Computed values

compound  space group  method  smallest energy separation to the next band among states near the valence band maximum [eV]  mh* along the lightest direction [m0]  effective hole mass mh* along the direction of largest mass [m0]  vertical energy spacing from the valence band edge to the next band below [eV]
HgCd2Cl6  P-1  r2SCAN+D4  0.11  1.28  14.48  0.26